Computed values

When Zn on Si's site next to Zn on Si's site in diamond cubic Si (space group Fd-3m) (charge +1, spin 1/2, about C2h symmetry, nucleus: Si with 4 Si at 2.35 to 2.36 Å, 3.79 Å from the atom with the most spin, mean of 4 alike) is calculated with r²SCAN on HSE06 geometries (remark: probably depends on the cell's size; sensitive to the k-mesh; the isotropic part lacks core polarization), the ²⁹Si isotropic hyperfine coupling constant is -5.77 MHz and the A$_{dip}$(²⁹Si) (A∥ = A$_{iso}$ + 2A_dip) is -2.71 MHz. We ran DD-PBE0 on HSE06 geometries on C at an interstitial site in β-silicon nitride (charge 0, spin 1, about Cs symmetry, nucleus: Si with 3 N at 1.72 to 1.73 Å and 1 C at 1.86 Å, 2.55 Å from the atom with the most spin, mean of 2 alike) (remark: the isotropic part lacks core polarization) and found that its ²⁹Si isotropic hyperfine coupling constant is -79.4 MHz and its A$_{dip}$(²⁹Si) (A∥ = A$_{iso}$ + 2A_dip) is -4.89 MHz. We ran PBEsol on HSE06 geometries on Cu on the Si site in 4H-silicon carbide (space group P6$_3$mc) (4H polytype, charge -1, spin 1, on the hexagonal site of Si, about C3v symmetry, nucleus: Si with 4 C at 1.84 to 1.90 Å, 3.14 Å from the atom with the most spin, mean of 3 alike) (remark: not fully relaxed; the isotropic part lacks core polarization) and found that its ²⁹Si isotropic hyperfine coupling constant is 6.62 MHz and its A$_{dip}$(²⁹Si) (A∥ = A$_{iso}$ + 2A_dip) is 0.15 MHz. We ran DD-PBE0 on HSE06 geometries on a defect pair of Mg on the Si site and As on the Si site in α-quartz silica (space group P3$_2$21) (charge 0, spin 1/2, about C1 symmetry, nucleus: Si with 4 O at 1.61 to 1.63 Å, 3.77 Å from the atom with the most spin) (remark: HSE06, which gave the structure, may spread the hole too far; the isotropic part lacks core polarization) and found that its ²⁹Si isotropic hyperfine coupling constant is 12.6 MHz and its A$_{dip}$(²⁹Si) (A∥ = A$_{iso}$ + 2A_dip) is -1.18 MHz.